Simulation summary

Q: What does GGA-PBEsol give for half-Heusler TaFeSb (No. 216)?
A: The calculated direct gap Eg,dir is 1.533 eV.

Task: estimate the r2SCAN meta-GGA result for NiRu (No. 166) ((0001)-plane biaxial strain: +2.4%).
Answer: DOS near EF (about ±0.2 eV) 1.451 states/eV per atom, mean magnitude of the group velocity on the Fermi surface 3.146 10⁵ m/s, strain energy per atom 23.41 meV per atom and ⟨σ∥⟩ (tension positive) 12.29 GPa